{"compound": "Ga5Al", "space_group": "I4/mcm", "method": "r²SCAN", "occupation n_4s per Ga atom": 1.2, "normalized first moment of the occupied Ga 4s projected density of states about EF [eV]": -5.45, "occupation n_4p per Ga atom": 1.8, "normalized first moment of the occupied Ga 4p projected density of states about EF [eV]": -4.08, "occupation n_3p per Al atom": 2.0, "normalized first moment of the occupied Al 3p projected density of states about EF [eV]": -4.95}
{"compound": "C7H12Li2O11S", "space_group": "P-1", "method": "r²SCAN+rVV10", "mean Bader effective charge QB of Li [e]": 0.91, "mean Bader effective charge QB of H [e]": 0.54, "mean Bader effective charge QB of C [e]": 0.39, "mean Bader effective charge QB of O [e]": -1.32, "mean Bader effective charge QB of S [e]": 3.38}